1. RhCu3Al6 (P3m1): DFT-PBEsol softest optical mode frequency at q = 0 (negative if unstable) 86.49 cm⁻¹
2. Pt5AlGe (P4/mmm): PET-OMAD-S (machine-learned potential) softest optical mode frequency at q = 0 (negative if unstable) 65.80 cm⁻¹
3. CoNi5 (Cmmm): PET-OMat-S (machine-learned potential) softest optical mode frequency at q = 0 (negative if unstable) 183.4 cm⁻¹
4. Na4 O5 U1 (I4/m, #87), +2.25% uniaxial strain along [001], other dimensions held: DFT-PBEsol softest optical mode frequency at q = 0 (negative if unstable) 108.4 cm⁻¹, ⟨ε$_{∞}$⟩ 3.490, directionally averaged long-wavelength refractive index 1.868, birefringence n$_{∥}$ − n$_{⊥}$ relative to the optic axis 0.109
5. C16H6Cl2N4 (P21/c): r2SCAN+D3(BJ) softest optical mode frequency at q = 0 (negative if unstable) 16.88 cm⁻¹
6. Fe1 Mn1 Nb1 Zr1 (F$\bar{4}$3m, #216): DFT-PBEsol softest optical mode frequency at q = 0 (negative if unstable) 218.0 cm⁻¹
7. Al5 Co4 Ni1 (P4/mmm, #123): PET-OMat-S (machine-learned potential) softest optical mode frequency at q = 0 (negative if unstable) 104.2 cm⁻¹
8. Ca1 Ir3 Nb1 Ta1 (I4/mmm, #139): DFT-PBEsol softest optical mode frequency at q = 0 (negative if unstable) 58.85 cm⁻¹
9. In5 N1 P1 Sb3 (Cm, #8): SevenNet-l3i5 (machine-learned potential) softest optical mode frequency at q = 0 (negative if unstable) 32.52 cm⁻¹
10. ScInN2 (P3m1): SevenNet-l3i5 (machine-learned potential) softest optical mode frequency at q = 0 (negative if unstable) 62.90 cm⁻¹
11. Mo1 Ru12 (Im$\bar{3}$, #204): PET-OMat-S (machine-learned potential) softest optical mode frequency at q = 0 (negative if unstable) 108.8 cm⁻¹
12. C2 Cu1 Na1 (P4/mmm, #123): DFT-PBEsol softest optical mode frequency at q = 0 (negative if unstable) 94.33 cm⁻¹, lowest photon energy hν with α ≥ 10 μm⁻¹ 1.859 eV, reflectivity R(λ = 589 nm) 24.47 %, refractive index at a wavelength of 589 nm 2.738, Im(ñ) at 589 nm 0.727, refractive index at a wavelength of 193 nm 1.595
13. Cs2OsCl2Br4 (I4/mmm): SevenNet-0 (machine-learned potential) softest optical mode frequency at q = 0 (negative if unstable) 15.33 cm⁻¹
14. CaHfPb2O6 (P4mm): SevenNet-l3i5 (machine-learned potential) softest optical mode frequency at q = 0 (negative if unstable) -64.45 cm⁻¹
15. Co3 Mo1 Ru3 Ta1 (P$\bar{4}$m2, #115): SevenNet-0 (machine-learned potential) softest optical mode frequency at q = 0 (negative if unstable) 64.90 cm⁻¹
16. F2 Ga1 H4 La1 (I4/mmm, #139): DFT-PBEsol softest optical mode frequency at q = 0 (negative if unstable) -273.7 cm⁻¹
17. C$_{6}$H$_{6}$BrN (P2$_{1}$/m, #11), at 1.5 GPa: rVV10 softest optical mode frequency at q = 0 (negative if unstable) 29.24 cm⁻¹
18. Cu1 Ni1 Pd1 Sn1 (Pmmm, #47), +2.4% shear strain between [001] and [010]: MACE-MPA-0 (machine-learned potential) softest optical mode frequency at q = 0 (negative if unstable) 99.52 cm⁻¹
19. C$_{22}$H$_{18}$N$_{2}$O$_{2}$S$_{4}$ (P2$_{1}$/c, #14): r2SCAN+D3(BJ) softest optical mode frequency at q = 0 (negative if unstable) 24.95 cm⁻¹
20. Al4 Ge1 Ni5 (P4/mmm, #123): DFT-HSE06 softest optical mode frequency at q = 0 (negative if unstable) 49.37 cm⁻¹
21. B2 Ir3 U1 (P6/mmm, #191), +1.5% uniaxial strain along [0001], other dimensions held: DFT-PBEsol softest optical mode frequency at q = 0 (negative if unstable) 71.84 cm⁻¹
22. Fe1 Pd1 (R$\bar{3}$m, #166): DFT-PBEsol softest optical mode frequency at q = 0 (negative if unstable) 119.1 cm⁻¹
23. Al4 In1 Rh1 Sc1 (P4/mmm, #123): DFT-HSE06 softest optical mode frequency at q = 0 (negative if unstable) 117.0 cm⁻¹
24. ordered VMn$_{2}$Ge$_{0.5}$Si$_{0.5}$ (P4/mmm, #123): HSE12 softest optical mode frequency at q = 0 (negative if unstable) 74.16 cm⁻¹
25. C$_{6}$H$_{4}$Br$_{2}$O$_{2}$Se (Pc, #7): r2SCAN+D3(BJ) softest optical mode frequency at q = 0 (negative if unstable) 21.28 cm⁻¹
26. Cd1 Cl6 Mn1 Na2 (R3, #146): PET-OMat-S (machine-learned potential) softest optical mode frequency at q = 0 (negative if unstable) 72.54 cm⁻¹
27. ordered Mg$_{0.5}$Zn$_{0.5}$TeO$_{4}$ (P2, #3): DFT-PBEsol softest optical mode frequency at q = 0 (negative if unstable) 136.1 cm⁻¹, ⟨ε$_{∞}$⟩ 4.555, directionally averaged long-wavelength refractive index 2.134
28. SrLaRu2Si2 (P4mm): DFT-PBEsol softest optical mode frequency at q = 0 (negative if unstable) 102.5 cm⁻¹
29. Ge1 I6 Mn2 (C2/m, #12): rVV10 softest optical mode frequency at q = 0 (negative if unstable) 37.51 cm⁻¹
30. Al5 Co1 Ni1 Ta1 (Pmm2, #25): MACE-MPA-0 (machine-learned potential) softest optical mode frequency at q = 0 (negative if unstable) 106.3 cm⁻¹
31. Hf1 N4 Ru2 V1 (R3m, #160): PET-OMat-S (machine-learned potential) softest optical mode frequency at q = 0 (negative if unstable) 54.57 cm⁻¹
32. C10H12N2O8Te2 (P-1): rVV10 softest optical mode frequency at q = 0 (negative if unstable) 40.37 cm⁻¹